Ho-substituted polar orthorhombic Hf0.5Zr0.5O2 with Ho on 12.5% of cation sites and 3.12% of the O sites vacant to compensate it, zero pressure, one Hf14Zr14Ho4O62 SQS by r2SCAN+rVV10 (remark: not checked against measurements) => mean high-frequency relative permittivity 4.75
Pca2₁ Hf0.5Zr0.5O2 with Ga on 6.25% and P on 6.25% of the cation sites, zero pressure, one Hf14Zr14Ga2P2O64 SQS by PBEsol (remark: not checked against measurements) => mean high-frequency relative permittivity 5.12
t-phase HfO2 (space group P42/nmc) with 6.25 cation% Mg and 6.25 cation% Mo, zero pressure, one Hf28Mg2Mo2O64 SQS by HSE06 (remark: not checked against measurements; the tetragonal cell is distorted, and is tetragonal only on average) => mean high-frequency relative permittivity 4.46
m-Hf0.5Zr0.5O2 (P21/c) with 1.56% S on the anion sublattice, zero pressure, one Hf16Zr16O63S SQS by r2SCAN (remark: not checked against measurements) => mean high-frequency relative permittivity 4.82